DFT results

[DFT (r2SCAN)] ilmenite-type CuVO3 (space group R-3), Ir substituting for Cu, 1 in 8: lattice constant a = 4.954 Å, lattice parameter c = 14.00 Å, mean distance between the dopant and its 6 nearest neighbours = 2.042 Å, volumetric strain based on volume per atom = 0.575 %
[DFT (PBEsol)] AlNbCN (space group P3m1), (112̄0) facet, 6.4-Å-thick slab: surface energy per unit area = 1.7 J m⁻²